Computed values

Ge2 Pd1 Pt5 Si1 (space group Amm2) by GGA-PBE (remark: doubtful: it includes the strain energy of another functional's geometry) → formation energy from the elements -0.5 eV per atom